Computed values

* C₆H₅FN₂ (space group No. 2), 4.5 GPa: r2SCAN+D3(BJ) d_max from N to its first coordination shell 1.387 Å, relative volume change -17.84 %
* C₁₀H₆N₂O₄ (space group No. 2), 3 GPa: r2SCAN+D3(BJ) d_max from N to its first coordination shell 1.230 Å, relative volume change -13.73 %
* C₆H₁₁NO₅ (space group No. 1), 2 GPa: HSE06+D3 d_max from N to its first coordination shell 1.051 Å, relative volume change -6.688 %
* TaNb3As2N2 (space group Cm), at 3 GPa: r2SCAN d_max from N to its first coordination shell 2.360 Å, relative volume change -1.294 %